DFT results

| Crystal | Space group | Functional | Result |
|---|---|---|---|
| Sc3PdGa3Si2 | P-62m | DFT-r2SCAN | bare intraband plasma frequency ħω_p 3.14 eV; minimum principal-axis bare plasma energy ħω_p,min 2.62 eV; position of the lowest plasmon resonance 15.31 eV; solar absorptance of an opaque sample 47 %; visible transmittance T_vis at a film thickness of 10 nm 20 %; spectral extent of optical hyperbolicity 0.00 eV |
| AgPdSe2 | R3m | DFT-r2SCAN | color coordinate L* 76; color coordinate a* -3; b* -2; chroma (C*ab) 3 |